crystal	symmetry	case	method	remark	result
elementary step CH₂C* → CHC* + H* on Si-terminated MoSi₂(101̄1) (hexagonal phase)	-	-	optB88-vdW//rev-vdW-DF2	not checked against measurements	energy of reaction with all species adsorbed separately -0.04 eV
gas-phase formation of Ga(C₂H₅)(CH₃)₂ and Al(C₂H₅)₂(CH₃) from Ga(CH₃)₃ and Al(C₂H₅)₃ via ligand exchange	-	-	CCSD(T)//ωB97X-D3(BJ)	not checked against measurements	molar reaction enthalpy ΔrH at T = 298 K -5.0 kJ/mol
a-In–Ga–Zn–O with cation ratio In:Ga:Zn = 2:1:1	-	Zn atom (neighbours O at 1.86, 1.87 and 1.89 Å; nearest metal Zn at 3.18 Å; 2.5 Å from the defect) at interstitial H (charge +1; as a hydroxyl; nearest metals Zn at 2.5 Å, In at 2.6 Å, In at 2.7 Å, In at 2.9 Å and In at 3.2 Å)	HSE06 on r2SCAN geometries	such values missed their lab check; a learned potential made the glass	⁶⁷Zn NMR quadrupolar coupling parameter C_Q 52.0 MHz; EFG tensor asymmetry 0.12
free-standing HfO₂ slab (parent phase: polar orthorhombic Pca21, orientation: (101), cation layers: 8)	-	[001] polar axis, 1×2 in-plane cell, 3 OH⁻ per 73 Å² cell bound to the positive side, each balanced by one H⁺ bound to the negative side	one-shot HSE06 on r2SCAN+rVV10 orbitals and geometries	not checked against measurements; includes the effect of the field from its faces' net charge	slab energy in excess of the bulk crystal and free H₂O at 0 K, divided by the total area of both surfaces 1.159 J/m2; energy above the monoclinic bulk (space group P21/c), with H₂O referenced to the free molecule at 0 K 400.9 meV per cation; ΔE per surface charge pair added by H₂O uptake, vs. the bare slab (negative if favorable) -2.339 eV
clean p(2×2)-reconstructed Si(100) surface with asymmetric dimers compared with amorphous HfO₂ bearing 6.7 OH groups per nm²	-	initial uptake of SiH4 with no inhibitor, precursor partial pressure 10 Pa	transition-state theory on optB88-vdW//r2SCAN+rVV10 (no better than guessing on published processes)	r2SCAN+rVV10 missed its lab check on sticking probabilities; first steps on ideal surfaces, not a film's selectivity; one patch of a glass that a learned potential made; the limits are for a further step that takes 1 s or no time; this approach missed its lab check on selectivity	lower bound for the base-10 logarithm of the ratio of uptake rates on clean, unterminated Si versus HfO₂ at 600 °C 1.8; log10 uptake rate ratio (bare Si/HfO₂, 600 °C, upper bound) 2.9
bare Cu(111)	-	Cl atom (bonded to 3 Cu of the surface; one of 3 alike) of reacted SbCl3 (split into Sb (on Cu) and 3 × Cl (on Cu)), coverage 1.14 per nm²	r2SCAN on r2SCAN+rVV10 geometries	other products may be lower	Bader charge on Cl in the ground state -0.53 e; Bader charge of Cl with the core hole (hole charge included) -0.02 e; increase in the adsorbate's Bader electron population with the core hole (an overestimate of the charge transfer) 0.61; peak-to-peak variation of the initial-state chlorine 2p3/2 shift among like atoms 0.05 eV
β-Si₃N₄(0001) with 6.0 Cl and 6.0 NH per nm² and adsorbed SiCl₄	-	undissociated, 0.67 molecules/nm²	RPA@PBEsol//r2SCAN+rVV10	not checked against measurements	electronic adsorption energy ΔE_ads, exothermic negative -0.26 eV
a-In–Ga–Zn–O with cation ratio In:Ga:Zn = 3:1:1	-	O atom (neighbours Zn at 1.93 Å (which has 4 O), Zn at 1.94 Å (4 O), Zn at 1.96 Å (4 O), In at 2.09 Å (5 O); 2.98 Å from the defect) at an O vacancy (charge +2; the missing O was bonded to 2 In and 2 Zn; nearest metals Zn at 2.2 Å, Zn at 2.7 Å, In at 2.9 Å, Ga at 3.1 Å and Ga at 3.1 Å)	LAK with a full core hole on r2SCAN geometries	such values missed their lab check; a learned potential made the glass	O K-edge onset energy relative to that of the same atom in the defect-free cell -0.37 eV; O K-edge XANES centroid shift (same atom, with defect minus without) 0.14 eV
diamond cubic Si	Fd-3m	Co on Si's site, charge -2, spin 3/2, about Td symmetry, nucleus: Si with 4 Si at 2.36 Å, 5.44 Å from the atom with the most spin, mean of 6 alike	r2SCAN on HSE06 geometries	sensitive to the k-mesh; the isotropic part lacks core polarization	isotropic HFCC of ²⁹Si -0.45 MHz; anisotropic ²⁹Si hyperfine constant b (A∥ = a + 2b) -0.07 MHz
gas-phase reaction GaH2I → GaH + HI	-	-	CCSD(T)//PBE0-D3(BJ)	not checked against measurements	one-step enthalpy of the transition state relative to the reactants at 298 K 192.4 kJ/mol
V_O with added S near the a-SiO₂/a-InGaZnO₄ interface (model 2)	-	at a depth of 1.3 Å in amorphous InGaZnO₄ from interface 2	TASK	one site in one model; a metastable level in HSE06; the glass itself may hold the carrier; the same calculation in HSE06 missed its lab check	(+1/0) charge transition level above the VBM of amorphous InGaZnO₄ 0.01 eV
gas-phase ligand exchange Si(CH3)3(N(CH3)2) + Si2H6 → SiH(CH3)3 + CH3N(CH3)SiH2SiH3	-	-	transition-state theory with Eckart tunneling on PBE0-D3(BJ)//ωB97X-D3(BJ)	not checked against measurements	log10 of the high-pressure-limit rate constant (cm³ molecule⁻¹ s⁻¹) at 100 °C -31.6; log10 of the high-pressure-limit rate constant (cm³ molecule⁻¹ s⁻¹) at 200 °C -28.3; log10 of the high-pressure-limit rate constant (cm³ molecule⁻¹ s⁻¹) at 300 °C -26.1; log10 of the high-pressure-limit rate constant (cm³ molecule⁻¹ s⁻¹) at 400 °C -24.5